DFT results

We ran r2SCAN ΔSCF on r2SCAN+rVV10 geometries on an F atom (in F4W; bonded to W, and to Ru of the surface; one of 2 alike) of the adsorbed product of the step WF5* → WF4* + F* (earlier: WF6 dissociates at its bond to F) on clean Ru(0001) (θ = 0.99 nm⁻²) (remark: not checked against measurements; the product may have lower forms) and found that its chemical shift of the fluorine 1s binding energy relative to fluorine bonded to tungsten in WF$_6$ vapour, corrected by adding the work function of the adsorbate-free surface is -3.70 eV, its F 1s initial-state shift vs. W-bound F in WF$_6$(g), adsorbate-free surface work function added is -0.79 eV and its screening term in ΔE$_B$(F 1s) relative to W-bound F in WF$_6$(g), with the adsorbate-free work function φ added to the Fermi-referenced E$_B$ is -2.91 eV.
When an F atom (bonded to Ti; F-Ti 1.76 Å) of intact adsorbed TiF4 on CoSi$_2$(111) without adsorbates, its outer trilayer consisting of one Co plane between two Si planes (θ = 0.91 nm⁻²) is calculated with RPBE ΔSCF on r2SCAN+rVV10 geometries (remark: not checked against measurements), the chemical shift of the fluorine 1s binding energy relative to fluorine bonded to titanium in TiF$_4$ vapour, corrected by adding the work function of the adsorbate-free surface is -3.08 eV.
We ran r2SCAN ΔSCF on the (Hf$_{In}$–F$_{i}$) defect complex in indium gallium zinc oxide (InGaZnO$_4$) (P2/m) (Ga and Zn ordered in rows, charge 0, on the In site with 6 O at 2.17 to 2.23 Å, atom: F with 1 Hf at 2.20 Å, 7 O at 2.27 to 2.69 Å, 2 Zn at 2.29 Å, 1 Ga at 2.32 Å and 2 In at 2.54 to 2.55 Å, part of the defect) (remark: such values missed their lab check, which had only other elements) and found that its F 1s binding energy minus that of fluorine substituting for oxygen in charge state +1 is -2.03 eV, its F 1s initial-state CLS vs. F_O (q = +1) is -2.20 eV and its final-state screening term in ΔE$_B$(F 1s) relative to F_O(q = +1) is 0.17 eV.
When an F atom (bonded to W, and to Al of the surface; F-W 2.09 Å, F-surface Al 1.80 Å) of intact adsorbed WF6 on bare α-Al2O3(0001) (coverage 0.73 per nm²) is calculated with PBEsol ΔSCF on r2SCAN+rVV10 geometries (remark: not checked against measurements; partly dissociated, with a bond stretched by over 18%; at best metastable, as a reacted form is lower; a bond of the surface opens), the F 1s binding energy shift relative to F bonded to W in gas-phase WF$_6$ is -1.76 eV.
We ran PBEsol ΔSCF on r2SCAN+rVV10 geometries on an F atom (in F5Mo; bonded to Mo, and to Al of the surface; F-Mo 2.20 Å, F-surface Al 1.83 Å; one of 2 alike) of reacted MoF6 (split into F5Mo (on Al and Ru) and F (on Al and Ru)) on bare RuAl(110) (coverage 1.00 per nm²) (remark: not checked against measurements; other products may be lower) and found that its chemical shift of the fluorine 1s binding energy relative to fluorine bonded to molybdenum in MoF$_6$ vapour, corrected by adding the work function of the adsorbate-free surface is -3.78 eV.
When an F atom (bonded to Si; F-Si 1.62 Å) of intact adsorbed SiF4 on amorphous Si$_3$N$_4$ (NH$_2$: 4.3 nm⁻², NH: 4.3 nm⁻²) (θ = 0.86 nm⁻²) is calculated with HSE06 ΔSCF on r2SCAN+rVV10 geometries (remark: not checked against measurements; one small patch, and a learned potential made the glass; the surface is metastable, as it has a lower form; at best metastable, as a reacted form is lower), the F 1s binding energy shift relative to F bonded to Si in gas-phase SiF$_4$ is -4.48 eV.
We ran PBEsol ΔSCF on r2SCAN geometries on the (F$_{O}$–F$_{i}$) defect complex in alpha-quartz silicon(IV) oxide (charge 0, atom: F with 1 Si at 1.59 Å, part of the defect, the lower in binding energy of 2 such) (remark: such values missed their lab check, which had only other elements) and found that its F 1s binding energy minus that of fluorine substituting for oxygen in charge state +1 is -3.99 eV.
When an F atom (in F4S, which has no bond to the surface; bonded to S; F-S 1.56 Å; one of 2 alike) of reacted SF6 (split into F4S (with no bond to the surface) and 2 × F (on Si)) on dimerized Si(100) (2×1) with a monolayer of H, one on each dimer atom (θ = 0.85 nm⁻²) is calculated with HSE06 ΔSCF on r2SCAN+rVV10 geometries (remark: not checked against measurements; other products may be lower; less sure, as electrons probably drifted into a level that the hole pulls down), the F 1s binding energy shift relative to F bonded to S in gas-phase SF$_6$ is -1.74 eV.
When an F atom (bonded to Si, and to Al of the surface; one of 2 alike) of intact adsorbed SiF4 on bare AlN(10-10) (coverage 1.08 per nm²) is calculated with r2SCAN ΔSCF on r2SCAN+rVV10 geometries (remark: not checked against measurements; at best metastable, as a reacted form is lower; less sure, as electrons probably drifted into a level that the hole pulls down), the F 1s binding energy shift relative to F bonded to Si in gas-phase SiF$_4$ is 0.00 eV and the final-state term of ΔBE(F 1s) vs. gas-phase SiF$_4$ (reference F bonded to Si) is -2.04 eV.
We ran r2SCAN ΔSCF on r2SCAN+rVV10 geometries on an F atom (bonded to Hf of the surface) of reacted ClF3 (split into ClF2 (on Hf) and F (on Hf)) on hydroxyl-covered monoclinic HfO$_2$($\bar{1}$11) with OH densities of 2.3 nm⁻² (terminal) and 2.3 nm⁻² (bridging) (θ = 0.76 nm⁻²) (remark: not checked against measurements; other products may be lower) and found that its ΔE$_B$(F 1s) vs. the mean for inequivalent Cl-bound F in ClF$_3$(g) is -4.26 eV, its initial-state part of the F 1s shift (relative to F bonded to Cl in gaseous ClF3, the mean over its unlike such atoms) is -2.72 eV and its final-state (screening) part of the F 1s shift (relative to F bonded to Cl in gaseous ClF3, the mean over its unlike such atoms) is -1.54 eV.
When the (F$_{O}$–V$_{Y}$) defect complex in C-type yttrium sesquioxide (charge -2, on the Y site with 6 O at 2.28 Å, atom: F with 3 Y at 2.26 to 2.40 Å and 2 O at 2.79 to 2.81 Å, part of the defect) is calculated with PBEsol ΔSCF on r2SCAN geometries (remark: such values missed their lab check, which had only other elements), the F 1s binding energy minus that of fluorine substituting for oxygen in charge state +1 is -1.32 eV.
We ran PBEsol ΔSCF on r2SCAN+rVV10 geometries on an F atom (bonded to Mo, and to 2 Ti of the surface) of intact adsorbed MoF6 on clean C54-TiSi$_2$(001) slab (θ = 0.64 nm⁻²) (remark: not checked against measurements; the thin slab distorts; the surface is metastable, as it has a lower form; partly dissociated, with a bond stretched by over 18%; at best metastable, as a reacted form is lower; a bond of the surface opens) and found that its chemical shift of the fluorine 1s binding energy relative to fluorine bonded to molybdenum in MoF$_6$ vapour, corrected by adding the work function of the adsorbate-free surface is -3.87 eV.
We ran PBEsol ΔSCF on r2SCAN+rVV10 geometries on an F atom (in F3Si; bonded to Si, and to Zr of the surface) of reacted SiF4 (split into F3Si (on O and Zr) and F (on Zr)) on clean monoclinic ZrO$_2$($\bar{1}$11) surface (θ = 0.75 nm⁻²) (remark: not checked against measurements; other products may be lower) and found that its F 1s binding energy shift relative to F bonded to Si in gas-phase SiF$_4$ is -1.80 eV.
When an F atom (bonded to Si, and to Al of the surface) of intact adsorbed SiMe3F on bare (110) face of NiAl (θ = 1.08 nm⁻²) is calculated with PBEsol ΔSCF on r2SCAN+rVV10 geometries (remark: not checked against measurements; the hole is probably overscreened in this small cell), the core-level F 1s binding-energy shift (relative to F bonded to Si in gaseous SiMe3F, after adding the adsorbate-free surface's work function) is -0.17 eV.
We ran PBEsol ΔSCF on r2SCAN+rVV10 geometries on an F atom (bonded to Mo; one of 3 alike) of intact adsorbed MoF6 on bare W(110) (coverage 0.88 per nm²) (remark: not checked against measurements; partly dissociated, with a bond stretched by over 18%; at best metastable, as a reacted form is lower) and found that its chemical shift of the fluorine 1s binding energy relative to fluorine bonded to molybdenum in MoF$_6$ vapour, corrected by adding the work function of the adsorbate-free surface is -4.66 eV.
We ran PBEsol ΔSCF on r2SCAN+rVV10 geometries on an F atom (bonded to Si of the surface; accepting an H bond from F) of reacted XeF2 (split into Xe (with no bond to the surface), HF (with H from the slab, with no bond to the surface) and F (on Si)) on (0001)-oriented 4H-SiC with all top-layer Si atoms capped 1:1 by H (θ = 1.02 nm⁻²) (remark: not checked against measurements; other products may be lower) and found that its F 1s binding energy shift relative to F bonded to Xe in gas-phase XeF$_2$ is -0.21 eV.
We ran r2SCAN ΔSCF on the point defect F$_{O}$ in quartz-type germanium(IV) oxide (charge -1, atom: F with 1 Ge at 1.88 Å, part of the defect) (remark: such values missed their lab check, which had only other elements) and found that its F 1s binding energy minus that of fluorine substituting for oxygen in charge state +1 is -5.04 eV, its F 1s initial-state CLS vs. F_O (q = +1) is -4.83 eV and its final-state screening term in ΔE$_B$(F 1s) relative to F_O(q = +1) is -0.21 eV.
We ran RPBE ΔSCF on r2SCAN+rVV10 geometries on an F atom (bonded to C) of intact adsorbed CF on p(2×2)-O/Ir(111) (0.25 ML, fcc hollow) (θ = 0.98 nm⁻²) (remark: not checked against measurements; at best metastable, as a reacted form is lower; a bond of the surface opens) and found that its chemical shift of the fluorine 1s binding energy relative to fluorine bonded to hydrogen in HF vapour, corrected by adding the work function of the adsorbate-free surface is -2.79 eV.
We ran HSE06 ΔSCF on r2SCAN geometries on the point defect V$_{Ca}$ in cubic calcium difluoride (charge -2, atom: F with 3 Ca at 2.25 Å, 2.6 Å from the defect) (remark: such values missed their lab check, which had only other elements) and found that its F 1s core-level binding energy shift from the defect-free crystal is -1.65 eV.
We ran r2SCAN ΔSCF on r2SCAN+rVV10 geometries on an F atom (bonded to Ta; one of 3 alike) of intact adsorbed TaF5 on clean Rh(111) (θ = 1.01 nm⁻²) (remark: not checked against measurements) and found that its chemical shift ΔE$_b$ of the F 1s photoelectron line against TaF$_5$ vapour (F on Ta, 1.88 Å from its non-hydrogen neighbour) once the substrate's work function before adsorption is added is -3.05 eV, its initial-state part of the F 1s shift (relative to F bonded to Ta in gaseous TaF5, 1.88 Å from its heavy neighbour, after adding the adsorbate-free surface's work function) is -0.44 eV and its final-state (screening) part of the F 1s shift (relative to F bonded to Ta in gaseous TaF5, 1.88 Å from its heavy neighbour, after adding the adsorbate-free surface's work function) is -2.61 eV.
We ran HSE06 ΔSCF on r2SCAN geometries on the point defect F$_{i}$ in zinc-blende Si$_{0.5}$Ge$_{0.5}$ (an ordered alloy, charge +1, atom: F with 1 Si at 1.69 Å and 1 Ge at 1.97 Å, part of the defect) (remark: such values missed their lab check, which had only other elements; metastable, as the same atoms form a lower defect; one k-point can split like atoms by about 0.3 eV) and found that its F 1s core-level binding energy shift relative to interstitial F in charge state -1 is 3.54 eV.
When an F atom (bonded to Si, and to Mg of the surface; one of 4 alike) of intact adsorbed SiF4 on bare MgO(100) (coverage 0.71 per nm²) is calculated with PBEsol ΔSCF on r2SCAN+rVV10 geometries (remark: not checked against measurements), the F 1s binding energy shift relative to F bonded to Si in gas-phase SiF$_4$ is -3.35 eV.
When the (F$_{O}$–Si$_{In}$) defect complex in bixbyite diindium trioxide (Ia$\bar{3}$) (charge +2, on the In site with 6 O at 2.13 to 2.23 Å, atom: F with 3 In at 2.16 to 2.23 Å, 4 O at 2.64 to 2.79 Å and 1 Si at 2.80 Å, part of the defect) is calculated with PBEsol ΔSCF on r2SCAN geometries (remark: such values missed their lab check, which had only other elements), the F 1s binding energy minus that of fluorine substituting for oxygen in charge state +1 is 0.09 eV.
We ran RPBE ΔSCF on r2SCAN+rVV10 geometries on an F atom (bonded to Ta; F-Ta 1.84 Å) of intact adsorbed TaF5 on bare Cu(111) (coverage 1.14 per nm²) (remark: not checked against measurements; a charge-transfer final state, so the main line may lie higher) and found that its chemical shift ΔE$_b$ of the F 1s photoelectron line against TaF$_5$ vapour (F on Ta, 1.84 Å from its non-hydrogen neighbour) once the substrate's work function before adsorption is added is -3.02 eV.